Computed values

| Crystal | Case | Method | Mean NN distance [Å] | out-of-plane distance between the outermost atoms [Å] | Nearest-neighbor distance between a substituted site and the rest of the film [Å] |
|---|---|---|---|---|---|
| tungsten dioxide (WO<sub>2</sub>) | (110)-cut slab, thickness of about 10 Å, with substitution of the outermost O by S | GGA-PBEsol | 2.002 | 11.18 | 2.410 |